{"formula": "gas-phase dissociation YEt2(NH2)⁺ (rearranged) → YEt2 + NH2⁺", "xc": "ωB97M-V//ωB97X-D3(BJ)", "remark": "not checked against measurements", "dissociation energy at 0 K [eV]": 8.43}
{"formula": "interstitially incorporated Y in amorphous Ta2O5", "case": "charge +3, mean over cells", "xc": "DD-PBE0 on r2SCAN geometries", "remark": "not checked against measurements; a learned potential made the glass", "barrier to migrate 10 Å from its lowest site [eV]": 2.78}
{"formula": "hexagonal AlN (P63mc) in which S substitutes for 1.39% of the N (dopant concentration 6.7×10²⁰ cm⁻³)", "case": "periodic array of neutral dopants, at the undoped r2SCAN lattice, site symmetry m, no spin-orbit coupling", "xc": "TASK on r2SCAN geometries", "remark": "not checked against measurements; other states lie between the host-like edges", "theoretical change in the band gap on doping (between the host-like band edges) [eV]": 0.035}
{"formula": "wurtzite AlN", "case": "O(N)–Zr(Al), charge -1, spin 1/2, about Cs symmetry, nucleus: N with 4 Al at 1.89 to 1.92 Å, 3.51 Å from the atom with the most spin, mean of 2 alike", "xc": "DD-PBE0 on HSE06 geometries", "isotropic ¹⁴N hyperfine coupling a [MHz]": 8.95, "axial ¹⁴N hyperfine coupling b (A∥ = a + 2b) [MHz]": 0.70, "quadrupole coupling eQVzz/h of ¹⁴N [MHz]": 0.23, "net spin on the atom (in its Voronoi cell) [electrons]": 0.026}
{"formula": "CuInP2S6-type monolayer of CuLaP2Se6", "case": "uniform polarization reversal at fixed lattice", "xc": "r²SCAN", "remark": "not checked against measurements", "switching barrier [meV per 10-atom cell]": 124.69}
{"formula": "amorphous gallium zinc oxide with an atomic Ga:Zn ratio of 1:5", "case": "Zn atom (bonded to 4 O; 2.38 Å from the defect) at interstitial H (charge -1; as a hydroxyl; nearest metals Zn at 2.4 Å, Zn at 2.5 Å, Zn at 2.5 Å, Zn at 2.6 Å and Ga at 2.8 Å)", "xc": "HSE06 on r2SCAN geometries", "remark": "such values missed their lab check; a learned potential made the glass; metals trap two of the electrons, and in HSE06 such forms are almost never as stable as charge +1; includes a lasting rearrangement of the glass; the sign means little, as η is near 1", "quadrupole coupling C_Q of ⁶⁷Zn [MHz]": -15.5}
{"formula": "CH3CH(CH3)NH* → CH3CH(CH3)N* + H* on the Ni/Si-terminated NiSi(010) surface (lattice parameters b < a < c)", "xc": "harmonic transition-state theory on rev-vdW-DF2", "remark": "this method missed its lab check on barriers", "log10 of the forward rate constant in s⁻¹ (200 °C)": 4.1, "log10 of the forward rate constant in s⁻¹ (300 °C)": 5.7, "log10 of the forward rate constant in s⁻¹ (400 °C)": 6.9, "log10 of the backward rate constant in s⁻¹ (300 °C, per site at unit coverages)": 2.7}
{"formula": "single W adatom on Cu(111) with 0.25 ML Au substituted into the top layer", "xc": "transition-state theory on r2SCAN+rVV10", "remark": "not checked against measurements; the added element's arrangement is assumed", "rate per path of hopping in the easiest direction (25 °C) [s⁻¹]": 6.1e+08, "rate per path of hopping in the easiest direction (100 °C) [s⁻¹]": 2.9e+09, "rate per path of hopping in the easiest direction (250 °C) [s⁻¹]": 1.8e+10, "rate per path of hopping in the easiest direction (400 °C) [s⁻¹]": 4.7e+10}
{"formula": "monoclinic ZrO2", "case": "C(O)–Nb(Zr), charge -2, spin 1/2, on the O site with 4 Zr at a mean 2.21 Å, about C1 symmetry, nucleus: Zr with 6 O at 2.08 to 2.30 Å and 1 C at 2.15 Å, 3.3 Å from the atom with the most spin", "xc": "r2SCAN on HSE06 geometries", "net spin on the atom (in its Voronoi cell) [electrons]": 0.000}
{"formula": "N_O point defect close to the interface of amorphous Al2O3 on amorphous In3GaZn2O8", "case": "0.1 Å into the amorphous In3GaZn2O8 from interface 1, at a site bonded to 1 Al + 1 Ga + 1 In", "xc": "TASK", "remark": "one site in one model; includes a wider rearrangement of the stack; not converged with the cell's size; its depth differs with its charge; the same calculation in HSE06 missed its lab check", "effective correlation energy U (charge +1) [eV]": -1.09}
{"formula": "amorphous Ga-Zn oxide (Ga:Zn = 5:1)", "case": "O atom (bonded to 2 Ga and 1 Zn at 1.85 to 1.96 Å), defect-free, quenched sample 4", "xc": "HSE06 on r2SCAN geometries", "remark": "such values missed their lab check; a learned potential made the glass", "quadrupole coupling C_Q of ¹⁷O [MHz]": -4.21}
{"formula": "gaseous BH(OMe)", "case": "name: hydrido(methoxo)boron", "xc": "binary-encounter-Bethe (BEB) theory on G0W0 levels//ωB97X-D3(BJ)", "remark": "this method missed its lab check", "peak total electron-impact ionization cross section [Å²]": 6.98}